DFT results

| Compound | Symmetry | Functional | Result |
|---|---|---|---|
| TeSe2 | P1, No. 1 | r2SCAN+rVV10 | electrons per atom (filled shells, Te 5s) 1.9; band centre from the valence band top (filled shells, Te 5s) -10.80 eV; electrons per atom (filled shells, Te 5p) 3.9; band centre from the valence band top (filled shells, Te 5p) -2.71 eV; electrons per atom (filled shells, Se 4p) 4.1; band centre from the valence band top (filled shells, Se 4p) -3.14 eV |
| W3MoTe8 | P-6m2, No. 187 | r2SCAN+rVV10 | calculated least direct gap 0.94 eV; calculated band gap with spin-orbit coupling 0.70 eV |
| Sc3GeTe2 | Fddd, No. 70 | r2SCAN | states at Fermi level with spin-orbit coupling 0.43 per eV per atom |
| NaY2TaO6 | R3, No. 146 | r2SCAN | cohesive energy with spin-orbit coupling 6.73 eV/atom |